Calculated properties

- ordered AlSb0.75As0.25 in P-43m, no. 215, lanthanum incorporated on the aluminum sublattice (LaAl), ordered alloy: r²SCAN+rVV10 Q_Bader(La), q = +1 1.57 e, Q_Bader(La), q = 0 1.55 e